PW6B95-D3(BJ)//ωB97X-D3(BJ) run on gas-phase reaction Si(CH3)3(NHSi(CH3)3) + cyclo[OSiH2OSiH2] → Si(CH3)3(NHSiH2OSiH2OSi(CH3)3), second reactant: a molecular model of a siloxane ring of two Si; surface modeled: silica (remark: not checked against measurements) finished: Δ_rH(298 K) = -157.3 kJ/mol
r²SCAN run on In2O3 (amorphous), O atom (bonded to 4 In; 3.83 Å from the defect) at interstitial H (charge -1; as H on metal; nearest metals In at 1.8 Å, In at 2.0 Å, In at 2.2 Å, In at 3.0 Å and In at 3.4 Å) (remark: such values missed their lab check; a learned potential made the glass; usually not the lowest form at this charge; includes a lasting rearrangement of the glass) finished: ¹⁷O quadrupolar coupling constant C_Q = -2.31 MHz, electric field gradient asymmetry parameter = 0.09
HSE06-D3(BJ)//r²SCAN+rVV10 run on amorphous SiO2 with 4.1×10¹⁴ OH/cm², diethylzinc adsorbed on a full inhibitor layer of (dimethylamino)trimethylsilane (bound by SiMe3(NMe2) + H* → SiC3H9* + C2H7N; 2.8 per nm²), 1.45 nm² supercell (remark: not checked against measurements; one patch of a glass that a learned potential made; the slab has a lower form) finished: energy change on adsorption of the intact molecule (negative if bound) = -0.59 eV
harmonic transition-state theory on rev-vdW-DF2 run on the reaction CH* → C* + H* on Ru(0001) (remark: this method missed its lab check on barriers) finished: log10 of the forward rate constant in s⁻¹ at 200 °C = 5.2, log10 of the forward rate constant in s⁻¹ at 300 °C = 6.6, log10 of the forward rate constant in s⁻¹ at 400 °C = 7.6, log10(k_rev/s⁻¹) at 300 °C, per site at unit coverages = 6.4
scalar-relativistic r²SCAN run on chromium–cobalt neutral-atom pair in isolation, lowest-lying state found, measured from the free-atom dissociation limit (remark: not checked against measurements) finished: interaction energy ΔE_int at 0.5 Å = 1092.6 eV, interaction energy ΔE_int at 0.6 Å = 551.9 eV, interaction energy ΔE_int at 0.7 Å = 297.4 eV
DD-PBE0 run on O_i in a-In-Ga-O (In:Ga = 1:1), at a site where it rests at charge 0 as a peroxide ion, with O bonded to In at 2.19 Å, In at 2.24 Å, Ga at 2.33 Å, and O bonded to Ga at 1.87 Å, In at 2.36 Å (remark: a learned potential made the glass; not checked against measurements, and a related check on crystals missed; one site in one model) finished: (0/-2) CTL below the CBM = 1.21 eV, (0/-2) CTL above the VBM = 2.24 eV
r²SCAN run on InGaZnO4 (amorphous), O atom (bonded to 2 In and 1 Zn; 3.64 Å from the defect) at an O vacancy holding one H (charge +1; as H on metal; the missing O was bonded to 3 In and 1 Zn; nearest metals In at 2.1 Å, In at 2.3 Å, In at 2.4 Å, Zn at 2.4 Å and Zn at 3.0 Å) (remark: such values missed their lab check; a learned potential made the glass) finished: ¹⁷O quadrupolar coupling constant C_Q = 4.85 MHz, electric field gradient asymmetry parameter = 0.63
HSE06 run on ferroelectric NbLiO3 [R3c, rhombohedral], W(Li) defect (remark: spin-orbit coupling matters here, and is left out; less sure for a partly filled d or f shell; a charge may not be stable; the host's gap is unsure) finished: (+4/+3) CTL above the VBM = 3.78 eV, (+4/+3) CTL below the CBM = 1.45 eV, (+3/+2) CTL above the VBM = 3.84 eV, (+3/+2) CTL below the CBM = 1.39 eV, (+2/+1) CTL above the VBM = 4.08 eV, (+2/+1) CTL below the CBM = 1.15 eV
r²SCAN run on Ag substituting for W in amorphous Ta40W35Si25, sample mean, one value per site (remark: a learned potential made the glass) finished: Ag Bader charge = -0.68 e, Bader volume of Ag = 17.1 Å³, atomic magnetic moment of Ag = 0.0 μB, nearest-neighbor distance of Ag = 2.47 angstrom
ωB97M-V//ωB97X-D3(BJ) run on gaseous CuBr2, name: copper dibromide (remark: not checked against measurements; the double hybrid and the other functionals disagree; a ground state's spin is unsure) finished: adiabatic ionization potential = 9.99 eV
r²SCAN run on amorphous In-Zn oxide (In:Zn = 5:1), In atom (neighbours O at 2.06, 2.10, 2.12, 2.27 and 2.42 Å; nearest metal In at 3.24 Å; 2.0 Å from the defect) at an O vacancy (charge +1; the missing O was bonded to 3 In; nearest metals In at 1.9 Å, In at 2.0 Å, In at 2.1 Å, In at 3.5 Å and In at 3.8 Å) (remark: a learned potential made the glass; it may ionize in a larger cell; this form is never the stable one in HSE06) finished: s-channel spin population in the atom's projector augmented-wave sphere = 0.032 electrons, p-orbital spin population in the atom's PAW sphere = 0.022 electrons, d spin density integrated over the atom's PAW sphere = 0.008 electrons
transition-state theory with Eckart tunneling on CCSD(T)//ωB97X-D3(BJ) run on gas-phase formation of MoH(O)Cl3 and Al(CH3)2Cl from MoOCl4 and AlH(CH3)2 via ligand exchange (remark: not checked against measurements; in ωB97M-V at 300 °C it's limited by collisions, so only an upper bound; a lower saddle may exist; overstated, as the saddle lies below the reactants; its basis overbinds saddles with such heavy atoms, so the barrier is probably too low) finished: log10 of the high-pressure-limit rate constant (cm³ molecule⁻¹ s⁻¹) at 100 °C = -9.5, log10 of the high-pressure-limit rate constant (cm³ molecule⁻¹ s⁻¹) at 200 °C = -9.4, log10 of the high-pressure-limit rate constant (cm³ molecule⁻¹ s⁻¹) at 300 °C = -9.4, log10 of the high-pressure-limit rate constant (cm³ molecule⁻¹ s⁻¹) at 400 °C = -9.4
r²SCAN run on Ru(0001)/a-SiO2/Ru(0001) MIM stack with an additional O areal density of 1.1 nm⁻², the stack's interface 1 (remark: one small model of the interface; the same calculation in HSE06 failed its lab check on electron barriers) finished: hole injection barrier from the electrode Fermi level into the oxide valence band = 3.29 eV
ωB97M-V/SMD//B3LYP-D4 with 12 explicit outer waters run on [Mn(NH3)4(H2O)2]³⁺ complex in water, spin quintet, in an octahedral ligand field finished: net IAO charge on the outer-sphere waters = 0.53 e
CCSD(T)//ωB97X-D3(BJ) run on the gas-phase ion-pair formation e⁻ + MnI → Mn⁺ + I⁻ + e⁻ (remark: not checked against measurements) finished: thermochemical reaction threshold ΔE(0 K) = 6.61 eV
RPBE + transition-state theory with r²SCAN vibrations run on the Si vacancy on Si-terminated C49 ZrSi2(130), ideal cut, lowest-energy termination (remark: the same calculation in r2SCAN missed its lab check on pure metals' adatoms; this ideal face wouldn't be stable in equilibrium) finished: log10 of the [001]-direction defect diffusion coefficient in cm²/s at 300 °C = -4.4
transition-state theory on ωB97M-V//r²SCAN+rVV10 run on amorphous Si3N4 with 4.3 NH2 and 4.3 NH per nm², reaction N-H* + Ru(EtCp)2 → N-Ru(EtCp)* + EtCpH (Ru(EtCp)2 = bis(ethylcyclopentadienyl)ruthenium) at a full inhibitor layer of butyltrihydroxysilane (bound by Si(nBu)(OH)3 + NH2* → SiC4H11O3* + NH3; 3.4 per nm²), 1.16 nm² cell, gas at 10 Pa (remark: not checked against measurements; from a constrained structure, not a true saddle; its edge-sharing tetrahedra may be unusually reactive; one patch of a glass that a learned potential made; the final products' energy is unknown; the slab has a lower form; with estimated vibrations) finished: log10 of the site-normalised net rate (s⁻¹) at 150 °C, parallel reactions not considered = -68.3, log10 of the site-normalised net rate (s⁻¹) at 250 °C, parallel reactions not considered = -55.5, log10 of the site-normalised net rate (s⁻¹) at 350 °C, parallel reactions not considered = -46.8
B3LYP-D4/C-PCM run on the third intermediate in the aqueous cleavage of the Si-O bond of Si(OSi(OH)3)F2-OSi(OH)3 (a cluster model of SiO2) by F⁻, 3 further explicit waters, etchant at 1 mol/L, associative path; at this point: adduct finished: Si–O_LG distance (LG: leaving group) = 1.819 angstrom
r²SCAN-D4//ωB97X-D3(BJ) run on gas-phase bond fission of SiHF2Br yielding SiHF2 + Br (remark: not checked against measurements) finished: bond dissociation energy D_0 = 4.16 eV
LDA on r²SCAN+rVV10 geometries run on a shorted capacitor of wurtzite Ga0.67Sc0.33N (0001) between Ta-ended TaN(111) electrodes, 8 cation planes thick, ordered alloy with zigzag chains of the rarer cation, rock-salt TaN strained to fit the film, single domain (remark: the same calculation in r2SCAN+rVV10 missed its lab check; the electrode is strained by up to 6.5%; an interface reacted; includes any change in the interface's bonding) finished: Δφ_Bn on switching P from pointing toward the electrode to pointing away from it = 0.68 eV
r²SCAN run on Mo [Im-3m], Al on Mo's site at the coherent twin boundary on (112) finished: Q_Bader(Al), site nearest the fault plane = 1.00 e, nearest-neighbour distance of Al at the site closest to the fault plane = 2.753 angstrom, aluminum Bader net charge away from the fault (bulk-like site) = 1.02 e, Al nearest-neighbour distance far from the fault plane = 2.754 angstrom, ΔV_rel at a site remote from the fault plane = -1.2 Å³
HSE06 (partly with r²SCAN force constants) + T-matrix and Boltzmann transport run on zinc-blende AlAs [F-43m, cubic], Hf(Al) defect, +1 charge state, 1 × 10²⁰ defects per cm³, excluding phonon scattering by free carriers (remark: the same calculation in r2SCAN missed its lab check on dopants that give free carriers) finished: phonon thermal conductivity at 300 K with the defect's mass mismatch but unchanged force constants = 33.0 W/m-K
r²SCAN+rVV10 run on wurtzite ZnO with Mg on 66.7% of the cation sites, stress-free, one quasi-random Mg32Zn16O48 cell, uniform polarization reversal through the layered hexagonal structure (remark: not checked against measurements; the path passes a structure below both polar states) finished: ΔE_sw (switching barrier) = 17.4 meV per formula unit
RPBE//rev-vdW-DF2 run on reaction Sc(Me-amd)Cp2* → Sc(CH3NC(CH3)NCH2)Cp2* + H* on Al/Sc-terminated Al3Sc(111), Me-amd: N,N'-dimethylacetamidinate (remark: the reactant is unbound in this method, so this means little) finished: intrinsic activation energy of the surface step, from the adsorbed reactant = 1.27 eV